formula & symmetry & system & functional & remark & static relative permittivity \\
\hline
Sr$_4$GeS$_5$ & I4, #79 & at 2 GPa & PBEsol & - & 28.3 \\
Ca$_2$TlInBr$_5$Cl & P1, #1 & - & r2SCAN & - & 13.6 \\
copper cadmium vanadium oxide CuCdVO$_4$ & Cmcm, #63 & - & r2SCAN+D3(BJ) & doubtful & 12.6 \\
Na$_4$ZnAsP & R3m, #160 & - & PBEsol & doubtful & 9.9 \\
magnesium cadmium zinc sulfide MgCdZnS$_3$ & Cm, #8 & - & PBEsol & - & 8.4 \\
rubidium lithium telluride RbLiTe & P$\bar{6}$m2, #187 & - & PBEsol & - & 7.8 \\
Li2TeF6 & P-31m & - & PBEsol & - & 22.3 \\
Ti$_3$Si$_4$C$_7$ & R3m, #160 & +2% (10$\bar{1}$0) biaxial strain & r2SCAN & - & 17.5 \\
NaPN$_2$ & I$\bar{4}$2d, #122 & in the CuPN$_2$ lattice & GAM & - & 7.7 \\
ordered Rb$_{0.5}$K$_{0.5}$H & R3m, #160 & - & r2SCAN & - & 7.0 \\
potassium copper carbide KCuC$_2$ & P4/mmm, #123 & - & SG4 & - & 6.7 \\
MgIn$_2$S$_4$ (magnesium indium sulfide) & I$\bar{4}$, #82 & - & PBEsol & - & 8.7 \\
CsBeBrCl2 & Cc & +2.4% uniaxial strain along [100], other dimensions held & PBEsol & - & 5.5 \\
In3Ga2P2Sb3 & C2 & - & r2SCAN+D3(BJ) & doubtful & 15.1 \\
rubidium yttrium sulfide RbYS$_2$ & P6$_3$/mmc, #194 & - & r2SCAN & - & 10.8 \\
beryllium lithium vanadium oxide BeLiVO$_4$ & I$\bar{4}$, #82 & - & PBEsol & - & 7.5 \\
SiN$_2$ & Pa$\bar{3}$, #205 & uniaxial strain ε = +1% along [110] & r2SCAN+D3(BJ) & - & 10.6 \\
chalcopyrite magnesium germanium phosphide & - & +2.4% [001] uniaxial strain, lateral dimensions fixed & PBEsol & - & 12.3 \\
Zn2AsN3 & Cmc21 & - & PBEsol & - & 11.4 \\
SiC$_2$N$_4$ & Pn$\bar{3}$m, #224 & at 1 GPa & PBEsol & - & 4.7 \\
MgZn$_4$Se$_4$Te & Imm2, #44 & - & PBEsol & doubtful & 10.0 \\
LiZnAsO4 & I-4 & - & PBEsol & - & 6.3 \\
lutetium scandium oxide LuSc$_3$O$_6$ & R$\bar{3}$, #148 & - & PBEsol & - & 17.7 \\
CuTlGeS$_4$ & I$\bar{4}$, #82 & in the CuInGeS$_4$ lattice & PBEsol & doubtful & 14.7 \\